{"compound": "planar-constrained hexagonal h-AlN with 16.7% of the cations replaced by Mg and 16.7% by Si", "system": "ε_xx = ε_yy = -3% referred to the wurtzite phase's (0001) plane, one SQS realization, Al32Mg8Si8N48", "method": "r2SCAN+rVV10", "effective CN of Al": 3.3, "mean bond length at Al sites [Å]": 1.778, "effective CN of Mg": 3.5, "mean bond length at Mg sites [Å]": 1.918, "effective CN of Si": 3.3, "mean bond length at Si sites [Å]": 1.673}
{"compound": "AlN, layered hexagonal, buckling suppressed by constraint, Y dopant on 33.3% of cation sites", "system": "ε_xx = ε_yy = +3% referred to the wurtzite phase's (0001) plane, one SQS realization, Al32Y16N48", "method": "r2SCAN+rVV10", "effective CN of Al": 3.7, "mean bond length at Al sites [Å]": 1.924, "effective CN of Y": 4.5, "mean bond length at Y sites [Å]": 2.228, "effective CN of N": 3.4, "mean bond length at N sites [Å]": 1.977}
{"compound": "rs-Al0.67Sc0.33N with 2.08 cation% Zn and 2.08 cation% Si", "system": "relaxed lattice parameters and positions (zero stress), one Al30Sc16SiZnN48 SQS, no configurational averaging", "method": "r2SCAN+rVV10", "effective CN of Al": 5.8, "mean bond length at Al sites [Å]": 2.067, "effective CN of Sc": 5.9, "mean bond length at Sc sites [Å]": 2.162, "effective CN of Zn": 5.8, "mean bond length at Zn sites [Å]": 2.165}
{"compound": "rs-AlN with 4.17 cation% Mg and 4.17 cation% Ge", "system": "relaxed lattice parameters and positions (zero stress), one Al44Mg2Ge2N48 SQS, no configurational averaging", "method": "r2SCAN+rVV10", "effective CN of Al": 6.0, "mean bond length at Al sites [Å]": 2.021, "effective CN of Ge": 6.0, "mean bond length at Ge sites [Å]": 2.006, "effective CN of Mg": 6.0, "mean bond length at Mg sites [Å]": 2.106}
{"compound": "B3-type AlN with cation-site occupancies of 8.33% Li and 8.33% Ta", "system": "relaxed lattice parameters and positions (zero stress), one Al40Li4Ta4N48 SQS, no configurational averaging", "method": "r2SCAN+rVV10", "effective CN of Al": 3.9, "mean bond length at Al sites [Å]": 1.890, "effective CN of Ta": 3.9, "mean bond length at Ta sites [Å]": 1.936, "effective CN of Li": 3.8, "mean bond length at Li sites [Å]": 2.039}
{"compound": "planar-constrained hexagonal h-AlN with 16.7% of the cations replaced by Ca and 16.7% by Ti", "system": "ε_xx = ε_yy = +2% referred to the wurtzite phase's (0001) plane, one SQS realization, Al32Ca8Ti8N48", "method": "r2SCAN+rVV10", "effective CN of Al": 3.8, "mean bond length at Al sites [Å]": 1.897, "effective CN of Ca": 4.7, "mean bond length at Ca sites [Å]": 2.211, "effective CN of Ti": 4.1, "mean bond length at Ti sites [Å]": 1.941}
{"compound": "Al-V co-doped Pbcn HfO2 (6.25 cat.% Al, 6.25 cat.% V)", "system": "relaxed lattice parameters and positions (zero stress), one Hf28Al2V2O64 SQS, no configurational averaging", "method": "r2SCAN+rVV10", "effective CN of Al": 5.7, "mean bond length at Al sites [Å]": 1.936, "effective CN of Hf": 5.8, "mean bond length at Hf sites [Å]": 2.074, "effective CN of V": 4.9, "mean bond length at V sites [Å]": 1.840}
{"compound": "B3-type Al0.75Sc0.25N with cation-site occupancies of 8.33% Zn and 8.33% Zr", "system": "relaxed lattice parameters and positions (zero stress), one Al28Sc12Zr4Zn4N48 SQS, no configurational averaging", "method": "r2SCAN+rVV10", "effective CN of Al": 4.0, "mean bond length at Al sites [Å]": 1.911, "effective CN of Sc": 4.0, "mean bond length at Sc sites [Å]": 2.070, "effective CN of Zn": 3.9, "mean bond length at Zn sites [Å]": 2.044}
{"compound": "Al-W co-doped m-HfO2 (P21/c), 12.5 cat% Al and 6.25 cat% W", "system": "relaxed lattice parameters and positions (zero stress), one Hf26Al4W2O64 SQS, no configurational averaging", "method": "r2SCAN+rVV10", "effective CN of Al": 5.0, "mean bond length at Al sites [Å]": 1.907, "effective CN of Hf": 6.5, "mean bond length at Hf sites [Å]": 2.112, "effective CN of W": 5.6, "mean bond length at W sites [Å]": 1.930}
{"compound": "B3-type AlN with cation-site occupancies of 8.33% Be and 8.33% Sn", "system": "relaxed lattice parameters and positions (zero stress), one Al40Be4Sn4N48 SQS, no configurational averaging", "method": "r2SCAN+rVV10", "effective CN of Al": 4.0, "mean bond length at Al sites [Å]": 1.891, "effective CN of Sn": 4.0, "mean bond length at Sn sites [Å]": 2.040, "effective CN of Be": 3.9, "mean bond length at Be sites [Å]": 1.829}